First-principles data

r2SCAN meta-GGA run on AcCuPuO6 (C2, monoclinic) finished: nearest neighbours (Cu–O) = 1.94 Å, nearest neighbours (Pu–O) = 1.94 Å, nearest neighbours (Ac–O) = 2.47 Å
r2SCAN meta-GGA run on GdCdGa (P-62m) finished: nearest neighbours (Cd–Ga) = 2.79 Å, nearest neighbours (Gd–Ga) = 3.07 Å
r2SCAN meta-GGA run on LiNb3Cl8 (Cmce) finished: nearest neighbours (Li–Cl) = 2.33 Å, nearest neighbours (Nb–Cl) = 2.45 Å
r2SCAN+rVV10 run on ZnGa2Po4 (P-42m, tetragonal) finished: nearest neighbours (Zn–Po) = 2.73 Å, nearest neighbours (Ga–Po) = 2.74 Å